Calculated properties

[PW91] ordered Ge0.5Si0.5O2 (100) surface in Cmmm, #65, 6.1 Å thin film (remark: doubtful: it includes the strain energy of another functional's geometry): surface formation energy = 0.77 J/m^2
[PBE+D3] wurtzite AlP in P63mc, (11-20) surface, 11.6 Å film (remark: doubtful: it includes the strain energy of another functional's geometry): surface formation energy = 1.03 J/m^2